* CsLa2SbTe2 (P-3m1): r2SCAN+rVV10 shear elastic modulus 20 GPa, tensile modulus 49 GPa
* Ti4Sr3Cs2O11F2 (#38): r2SCAN+rVV10 bulk modulus B0 80 GPa
* AlCuNi2 (110) surface (#139), no spin: r2SCAN vacuum work function 4.09 eV
* RbZr4O2N3 (R3m): r2SCAN computed bandgap energy 0.00 eV
* ScTiW2 (Fm-3m): r2SCAN ΔHf 0.45 eV atom⁻¹
* PbMn3P3O12 (#74): r2SCAN+U shear elastic modulus 47 GPa, tensile modulus 124 GPa
* Zn3Li4S5 (105) surface (#119): r2SCAN (remark: may be polar) surface formation energy 0.62 J m⁻²
* Re2Ti4O (210) surface (#227): r2SCAN surface formation energy 2.52 J m⁻²
* alpha-manganese(II) pyrovanadate: r2SCAN+U shear elastic modulus 34 GPa, tensile modulus 91 GPa
* GaBeZnCuS4 (101) surface (#17): r2SCAN+rVV10 surface formation energy 0.73 J m⁻²
* NaZr2N3 (I4/mmm), neutral N vacancy, N-rich: r2SCAN formation enthalpy 3.48 eV
* Pb2CdS3 (P3m1): r2SCAN+rVV10 shear elastic modulus 27 GPa, tensile modulus 71 GPa